Computed values

## a 2-atom W cluster on Si(100)-(2×1), with one OH and one H on each dimer, and every OH on the same side of the row, lowest form found, including any reaction with the surface
r²SCAN+rVV10 results
remark: this method missed its lab check; an atom lies within the surface; it reacts with the surface, and a lower structure may well be missing
energy per atom to break the cluster up completely into isolated adatoms on the surface: 0.61 eV
per-atom energy with the bulk metal as zero: 3.38 eV
average energy per atom needed to remove all atoms of the cluster from the surface to vacuum as free atoms: 4.97 eV